{"formula": "KCeCdCl6", "sg": "P-31c", "xc": "r2SCAN+U", "mean Bader charge (K) [e]": 0.89, "mean Bader charge (Ce) [e]": 2.11, "mean Bader charge (Cd) [e]": 1.24, "mean Bader charge (Cl) [e]": -0.71}
{"formula": "La3SnN2", "sg": "Pmmn", "xc": "r2SCAN+rVV10", "mean Bader charge (La) [e]": 1.66, "mean Bader charge (Sn) [e]": -1.53, "mean Bader charge (N) [e]": -1.72}
{"formula": "monoclinic iron cobalt arsenide FeCoAs₆", "sg": "C2/m", "xc": "r2SCAN", "mean Bader charge (Fe) [e]": 0.39, "mean Bader charge (Co) [e]": 0.14, "mean Bader charge (As) [e]": -0.09}
{"formula": "orthorhombic intermetallic MnFe₂Pd₅", "sg": "Pbam", "xc": "r2SCAN", "mean Bader charge (Mn) [e]": 0.89, "mean Bader charge (Fe) [e]": 0.74, "mean Bader charge (Pd) [e]": -0.47}
{"formula": "orthorhombic intermetallic Cu₅Au₇Sn", "sg": "Imm2", "xc": "r2SCAN", "mean Bader charge (Cu) [e]": 0.27, "mean Bader charge (Au) [e]": -0.31, "mean Bader charge (Sn) [e]": 0.82}
{"formula": "tetragonal magnesium tantalum nitride MgTaN₂", "sg": "P4/mmm", "xc": "r2SCAN", "mean Bader charge (Mg) [e]": 1.72, "mean Bader charge (Ta) [e]": 2.28, "mean Bader charge (N) [e]": -2.00}
{"formula": "tetragonal barium rhodium germanide BaRh₂Ge₂", "sg": "I4/mmm", "xc": "r2SCAN", "mean Bader charge (Ba) [e]": 1.31, "mean Bader charge (Rh) [e]": -0.56, "mean Bader charge (Ge) [e]": -0.10}
{"formula": "monoclinic intermetallic Sr₃Ni₄In₂", "sg": "C2/m", "xc": "r2SCAN", "mean Bader charge (Sr) [e]": 1.27, "mean Bader charge (Ni) [e]": -0.76, "mean Bader charge (In) [e]": -0.40}
{"formula": "tetragonal Ca₈Sb₄H₂O", "sg": "I4/mmm", "xc": "r2SCAN", "mean Bader charge (Ca) [e]": 1.42, "mean Bader charge (Sb) [e]": -2.05, "mean Bader charge (O) [e]": -1.55, "mean Bader charge (H) [e]": -0.80}
{"formula": "tetragonal intermetallic MnNiAl₂", "sg": "P4/mmm", "xc": "r2SCAN", "mean Bader charge (Mn) [e]": -0.91, "mean Bader charge (Ni) [e]": -1.70, "mean Bader charge (Al) [e]": 1.31}
{"formula": "triclinic LiC₅H₃O₄N₂·H₂O", "sg": "P1", "xc": "r2SCAN+rVV10", "mean Bader charge (Li) [e]": 0.90, "mean Bader charge (C) [e]": 1.15, "mean Bader charge (O) [e]": -1.29, "mean Bader charge (N) [e]": -1.34, "mean Bader charge (H) [e]": 0.49}
{"formula": "monoclinic francium rubidium hydride Fr₅RbH₆", "sg": "C2/m", "xc": "r2SCAN+rVV10", "mean Bader charge (Fr) [e]": 0.75, "mean Bader charge (Rb) [e]": 0.79, "mean Bader charge (H) [e]": -0.76}
{"formula": "tetragonal Ti₂FeIr₂AuAl₂", "sg": "P4̄m2", "xc": "r2SCAN", "mean Bader charge (Ti) [e]": 1.49, "mean Bader charge (Fe) [e]": -0.54, "mean Bader charge (Ir) [e]": -2.45, "mean Bader charge (Au) [e]": -1.33, "mean Bader charge (Al) [e]": 1.89}
{"formula": "cubic zirconium zinc nitride Zr₃Zn₃N", "sg": "Fd3̄m", "xc": "r2SCAN", "mean Bader charge (Zr) [e]": 1.35, "mean Bader charge (Zn) [e]": -0.70, "mean Bader charge (N) [e]": -1.96}
{"formula": "monoclinic magnesium molybdenum fluoride MgMoF₅", "sg": "C2/c", "xc": "r2SCAN+U", "mean Bader charge (Mg) [e]": 1.81, "mean Bader charge (Mo) [e]": 2.21, "mean Bader charge (F) [e]": -0.80}
{"formula": "monoclinic Ba₂TeS₄", "sg": "P2₁/m", "xc": "r2SCAN+rVV10", "mean Bader charge (Ba) [e]": 1.50, "mean Bader charge (Te) [e]": 1.08, "mean Bader charge (S) [e]": -1.02}
{"formula": "SrCuMnS3", "sg": "P21/m", "xc": "r2SCAN", "mean Bader charge (Sr) [e]": 1.54, "mean Bader charge (Cu) [e]": 0.51, "mean Bader charge (Mn) [e]": 1.32, "mean Bader charge (S) [e]": -1.12}
{"formula": "hexagonal intermetallic Cu₆ZnIn", "sg": "P6̄m2", "xc": "r2SCAN", "mean Bader charge (Cu) [e]": -0.10, "mean Bader charge (Zn) [e]": 0.24, "mean Bader charge (In) [e]": 0.36}
{"formula": "trigonal sodium osmium cadmium hydride Na₂OsCdH₆", "sg": "P3̄m1", "xc": "r2SCAN", "mean Bader charge (Na) [e]": 0.86, "mean Bader charge (Os) [e]": 0.08, "mean Bader charge (Cd) [e]": 0.64, "mean Bader charge (H) [e]": -0.41}
{"formula": "CaNi3Ga2", "sg": "P6/mmm", "xc": "r2SCAN", "mean Bader charge (Ca) [e]": 1.38, "mean Bader charge (Ni) [e]": -0.46, "mean Bader charge (Ga) [e]": 0.00}
{"formula": "tetragonal tin bismuth telluride Sn₂BiTe", "sg": "I4₁/amd", "xc": "r2SCAN+rVV10", "mean Bader charge (Sn) [e]": 0.44, "mean Bader charge (Bi) [e]": -0.25, "mean Bader charge (Te) [e]": -0.62}
{"formula": "orthorhombic yttrium nickel silicide YNiSi₃", "sg": "Cmmm", "xc": "r2SCAN", "mean Bader charge (Y) [e]": 1.66, "mean Bader charge (Ni) [e]": -1.01, "mean Bader charge (Si) [e]": -0.22}
{"formula": "Zr3Tc2Cu", "sg": "P4/mmm", "xc": "r2SCAN", "mean Bader charge (Zr) [e]": 1.35, "mean Bader charge (Tc) [e]": -1.46, "mean Bader charge (Cu) [e]": -1.14}
{"formula": "CaRhAs", "sg": "I41md", "xc": "r2SCAN", "mean Bader charge (Ca) [e]": 1.44, "mean Bader charge (Rh) [e]": -0.77, "mean Bader charge (As) [e]": -0.67}